Simulation summary

We ran PBE on WRu2 [Fd-3m] and found that its formation energy is 0.34 eV per atom. We ran PET-OMat-S (machine-learned potential) on Ba2NbSnO6 [P4/mmm] (+1.6% biaxial strain in the (110) plane) and found that its energy relative to the unstrained cell is 4.891 meV/atom and its mean in-plane stress, positive in tension is 3.211 GPa. We ran LAK on ordered Ta0.5Nb0.5As [#44] (+0.8% biaxial strain in the (100) plane) and found that its volume is 18.2 Å³ per atom. We ran PET-OMat-S (machine-learned potential) on Pb3Ti2S7 [#139] and found that its formation energy is -0.74 eV per atom.